compound  system  theory  remark  energy cost of removal at the easiest site found, with any ligands abstracted from the surface [eV]
initially bare Si0.5Ge0.5(100), with buckled dimers (p(2×2)), after adsorbing 4.9 Br per nm²  removal of one surface atom as GeBr(g), 1.23 nm^2 surface supercell  HSE06//r2SCAN+rVV10  not checked against measurements; an upper bound; one random arrangement of the alloy  4.69
AlN(10-10), with one NH2 on each top Al and one H on each top N, after adsorbing 1.1 HCl per nm²  removal of one surface atom as NH3(g), 0.93 nm^2 surface supercell  RPBE//r2SCAN+rVV10  not checked against measurements; an upper bound  0.13
Br adsorbed on clean Ru(0001), coverage 15.9 nm⁻²  removal of one surface atom as RuBr3(g), 0.76 nm^2 surface supercell  RPBE//r2SCAN+rVV10  not checked against measurements; a rebuilt layer, which a real surface needn't reach; an upper bound  0.30
initially bare Mo(110), after adsorbing 10.7 F per nm²  removal of one surface atom as MoF6(g), 0.84 nm² cell  r2SCAN+rVV10  not checked against measurements; an upper bound  8.02
fluorinated MgO(111) surface (13.1 bridging F/nm²) after substitution of 2.2 O/nm² with 2 F per O  removal of one surface atom as MgF2(g), 0.92 nm^2 surface supercell  RPBE//r2SCAN+rVV10  not checked against measurements; a rebuilt layer, which a real surface needn't reach; an upper bound  3.03
originally adsorbate-free Ge(100) with buckled dimer rows in p(2×2) order, with 9.4 O nm⁻² added by adsorption  removal of one surface atom as Ge(g), 1.28 nm^2 surface supercell  HSE06//r2SCAN+rVV10  not checked against measurements; a rebuilt layer, which a real surface needn't reach; an upper bound  4.60
hydroxylated α-phase Al₂O₃(0001) with 15.3 bridging OH per nm², after replacing 15.3 OH per nm² with Cl  removal of one surface atom as AlCl3(g), 1.37 nm^2 surface supercell  RPBE//r2SCAN+rVV10  not checked against measurements; a rebuilt layer, which a real surface needn't reach; an upper bound  0.07
H adsorbed on clean W(110), coverage 3.5 nm⁻²  removal of one surface atom as W(g), 0.85 nm^2 surface supercell  r2SCAN+rVV10  not checked against measurements; an upper bound  10.31
O adsorbed on clean Cu(111), coverage 18.2 nm⁻²  removal of one surface atom as Cu(g), 0.66 nm^2 surface supercell  RPBE//r2SCAN+rVV10  not checked against measurements; a rebuilt layer, which a real surface needn't reach; an upper bound; its electronic state is in doubt; r2SCAN+rVV10's magnetism here may be an artefact  2.97
initially bare anatase TiO2(101), after adsorbing 7.8 HBr per nm²  removal of one surface atom as H2O(g), 1.16 nm² cell  RPBE//r2SCAN+rVV10  not checked against measurements; a rebuilt layer, which a real surface needn't reach; an upper bound  0.53
initially bare amorphous InGaZnO4, after replacing 3.4 O per nm² by 2 Br each  removal of one surface atom as ZnBr2(g), 1.16 nm² cell  HSE06//r2SCAN+rVV10  not checked against measurements; a rebuilt layer, which a real surface needn't reach; an upper bound; one patch of a glass that a learned potential made  1.55
rearranged form of amorphous SiO2 with F, after adsorbing 0.7 HF per nm²  removal of one surface atom as SiF4(g), 1.45 nm² cell  r2SCAN+rVV10  not checked against measurements; a rebuilt layer, which a real surface needn't reach; an upper bound; one patch of a glass that a learned potential made  6.44
initially pristine (10-10) surface of β-Si₃N₄ in which 2.3 nitrogen atoms per nm² have each been exchanged for 3 Cl  removal of one surface atom as SiCl4(g), 1.32 nm^2 surface supercell  r2SCAN+rVV10  not checked against measurements; a rebuilt layer, which a real surface needn't reach; an upper bound  7.84
Si(100)-(2×1), with one H on each dimer atom, after adsorbing 3.4 HCl per nm²  removal of one surface atom as SiCl2(g), 1.18 nm² cell  r2SCAN+rVV10  not checked against measurements; a rebuilt layer, which a real surface needn't reach; an upper bound  2.11
m-HfO₂(001) with 7.6 bridging OH nm⁻², after Cl substitution of 7.6 OH nm⁻²  removal of one surface atom as HfCl4(g), 1.05 nm^2 surface supercell  RPBE//r2SCAN+rVV10  not checked against measurements; an upper bound  -1.36
O adsorbed on clean Rh(100), coverage 0.9 nm⁻²  removal of one surface atom as Rh(g), 1.15 nm^2 surface supercell  r2SCAN+rVV10  not checked against measurements; an upper bound; its electronic state is in doubt  6.27
Br adsorbed on clean Al(110), coverage 2.2 nm⁻²  removal of one surface atom as AlBr(g), 0.90 nm^2 surface supercell  r2SCAN+rVV10  not checked against measurements; an upper bound  2.61
initially clean m-ZrO₂(-111) with an adsorbed HCl density of 1.5 × 10¹⁴ cm⁻²  removal of one surface atom as H2O(g), 1.33 nm^2 surface supercell  HSE06//r2SCAN+rVV10  not checked against measurements; an upper bound  2.17
initially bare wurtzite ZnO(10-10) slab with 6.0 adsorbed HF per nm²  removal of one surface atom as ZnF2(g), 1.34 nm^2 surface supercell  rev-vdW-DF2//r2SCAN+rVV10  not checked against measurements; a rebuilt layer, which a real surface needn't reach; an upper bound  3.10
Cl adsorbed on clean Ag(100), coverage 0.8 nm⁻²  removal of one surface atom as AgCl(g), 1.33 nm^2 surface supercell  rev-vdW-DF2//r2SCAN+rVV10  not checked against measurements; an upper bound  3.24
initially clean InP(110) with 2.0 adsorbed HBr molecules per nm²  removal of one surface atom as PBr3(g), 1.47 nm^2 surface supercell  r2SCAN+rVV10  not checked against measurements; an upper bound  6.18
amorphous Ta₂O₅ with OH (rearranged, 6.3 HF adsorbed per nm²)  removal of one surface atom as H2O(g), 1.27 nm^2 surface supercell  RPBE//r2SCAN+rVV10  not checked against measurements; a rebuilt layer, which a real surface needn't reach; an upper bound; one patch of a glass that a learned potential made  0.40
initially clean diamond(100)-(2×1) with symmetric dimers after adsorption of 11.9 F atoms per nm²  removal of one surface atom as CF2(g), 1.01 nm^2 surface supercell  RPBE//r2SCAN+rVV10  not checked against measurements; an upper bound; r2SCAN+rVV10's magnetism here may be an artefact  6.28
initially bare Pt(111), after adsorbing 11.2 Cl per nm²  removal of one surface atom as PtCl4(g), 0.80 nm² cell  RPBE//r2SCAN+rVV10  not checked against measurements; a rebuilt layer, which a real surface needn't reach; an upper bound  0.71
monolayer MoS2  removal of one surface atom as S(g), 1.40 nm^2 surface supercell  r2SCAN+rVV10  not checked against measurements; an upper bound  6.11
SnO₂(110) (rutile, initially clean) + 4.7 HCl(ads) per nm²  removal of one surface atom as SnCl4(g), 1.29 nm^2 surface supercell  RPBE//r2SCAN+rVV10  not checked against measurements; an upper bound; sensitive to the slab's thickness  2.17
initially bare Ir(111), after adsorbing 7.9 H per nm²  removal of one surface atom as IrH(g), 0.76 nm² cell  RPBE//r2SCAN+rVV10  not checked against measurements; an upper bound  6.72
initially bare TiN(100), after replacing 5.6 N per nm² by 3 F each  removal of one surface atom as TiF(g), 0.71 nm² cell  r2SCAN+rVV10  not checked against measurements; a rebuilt layer, which a real surface needn't reach; an upper bound  5.51